Calculated properties

Within r²SCAN+rVV10, neutral antisite Sr on the I sublattice (SrI) in KSrBrI2 (space group Cmcm, no. 63) (supercell of 30 atoms) is found to have a net spin moment of the cell of 1 μB and a largest spin moment on one atom of 0.161 μB.

Within WC, the (110) facet of RuPtNi2 (space group P4/mmm, no. 123) (7.4 Å thick) is found to have a work function of 4.9 eV.

Within hybrid DFT (HSE06), the (0001) surface of Y2Pt6Si (space group R-3m) (11.5 Å film) is found to have a work function of 4.9 eV.

Within DFT (LDA), Zn substituting for Cu in Cu2HgSnS2Te2 (space group C2) (1 in 8) is found to have a density of states within about 0.4 eV of the Fermi level of 0.224 states/eV per atom.

Within DFT (r2SCAN), InAl2 (space group P-3m1) is found to have a lattice constant a of 3.009 Å, a lattice constant c of 7.445 Å, a density of 4.800 g/cm³, a mean distance to the nearest neighbour of 2.883 Å and a shortest distance between two atoms of 2.819 Å.

Hf incorporated on the Ti sublattice (HfTi) (13-fold site) in Ti4MnCu (space group P4/mmm, no. 123) (1/16 substitution) was studied in optPBE-vdW (remark: doubtful: it includes the strain energy of another functional's geometry), where its substitution energy equals 0.3 eV.

A neutral Mg-on-Si antisite in a sheet of MgSnSi2O6 (30-atom cell) was studied in hybrid DFT (HSE06), where its calculated widest gap near the Fermi level equals 3.672 eV, its calculated gap between filled and empty levels equals 0.083 eV, its net spin moment of the cell equals 2 μB and its largest spin moment on one atom equals 0.220 μB.

La2PdO2 (space group I4/mmm, no. 139) was studied in DFT (LDA), where its hole mass (harmonic mean over directions) equals 0.211 m_e.

Neutral antisite Sb on the Au sublattice (SbAu) in La2AuSb4 (space group P-4m2, no. 115) (supercell of 28 atoms) was studied in HSEsol, where its density of states within about 0.4 eV of the Fermi level equals 0.307 states/eV per atom.

The (001) facet of NaCrF6 (space group Fm-3m, no. 225) (12.2 Å thick) was studied in DFT (LDA), where its density of states within about 0.2 eV of the Fermi level equals 0.953 states/eV per atom, its spin polarisation near the Fermi level equals 100 % and its largest spin moment on one atom equals 0.974 μB.

Au incorporated on the Cu sublattice (AuCu) in stannite Cu2HgSnSe4 (space group I-42m, no. 121) (1/8 substitution) was studied in r²SCAN+rVV10, where its substitution energy equals 0.8 eV.

Within WC, Ge substituting for Al in AlTaC2 (space group P3m1) (1 in 9) is found to have a density of states within about 0.4 eV of the Fermi level of 0.215 states/eV per atom.

SrPd2Bi (space group Pmmn, no. 59) was studied in DFT-PBEsol, where its calculated band gap equals 0.0 eV.

Within DFT-PBEsol, CaHfV2O8 (space group I-4m2, no. 119) is found to have a shear modulus (Hill average) of 56.56 GPa, a Young's modulus (Hill average) of 150.8 GPa, an elastic constant C11 of 269.3 GPa, an elastic constant C12 of 57.48 GPa and an elastic constant C13 of 92.61 GPa.

The (100) facet of SrPd2Ge2 (space group I4/mmm, no. 139) (8.7 Å thick) was studied in optB88-vdW, where its work function equals 4.0 eV.

CaPd2In7 (space group I4/mmm, no. 139) was studied in DFT (r2SCAN), where its energy of formation equals -0.5 eV per atom.